Calculated properties

Calculations on a Si dangling bond (backed by one Ge, one O and one Si) near the interface of HfO2/SiO2 on Si0.75Ge0.25(001) strained to Si (0.6 Å into the Si0.75Ge0.25 from interface 1, the upper (001) face of Si0.75Ge0.25 against SiO2, total charge 0, reaction: Si• + NH3 → Si-NH2 + H) with LC-ωPBE (remark: one path at one site in one model; the bonds that change differ from those named; the released atom ends up bonded, not free; not checked against measurements) yield a transition-state energy relative to the isolated neutral dangling bond and gas-phase NH3 of 0.78 eV.

Calculations on a near-interface Si dangling bond with three O neighbours in SiO2/Si(001) (model 2) (2.6 Å into the amorphous SiO2 from interface 1, total charge 0, reaction: Si• + NH3 → Si-NH2 + H) with HISS (remark: one path at one site in one model; the released atom ends up bonded, not free; an end point may not be fully relaxed; a higher saddle may be missing; more than one step, with one saddle converged; not checked against measurements) yield a transition-state energy relative to the isolated neutral dangling bond and gas-phase NH3 of 0.99 eV.